First-principles data

NaSnP (R3m, rhombohedral) was studied in r²SCAN, where its ρ_calc equals 3.70 g/cm³ and its E_hull (compound itself excluded from the hull) equals 12 meV atom⁻¹.

Within r²SCAN, Sr3Pb5TeBr14 (Imm2, orthorhombic) is found to have a ρ_calc of 5.76 g/cm³, an E_hull (compound itself excluded from the hull) of 35 meV atom⁻¹ and an E_coh per atom of 3.27 eV/atom.

Within r²SCAN, CuGaGe2P4 (P-42c, tetragonal) is found to have an atomic volume of 19.4 Å³/atom.

Ti2O3(C4O4) (Cmmm, orthorhombic) was studied in r²SCAN, where its ion-clamped dielectric constant equals 4.65.